Formula, System, Method, Remark, Bader charge of the reacting Si atom at the transition state [e], Bader charge of the reacting O atom at the transition state [e], Bader charge of the reacting Mo atom at the transition state [e], Bader charge of the reacting Cl atom at the transition state [e]
amorphous SiO2 with 4.1 OH/nm², "reaction [CHO2]* + MoCl5 → Cl* + [CHO2]MoCl4 at a full inhibitor layer of HCOOH (bound by HCOOH + OH* → CHO2* + H2O; 4.1 per nm²), 1.45 nm² cell", r2SCAN+rVV10, an unconfirmed saddle; one patch of a glass that a learned potential made; the slab has a lower form, 3.30, -1.38, 2.15, -0.69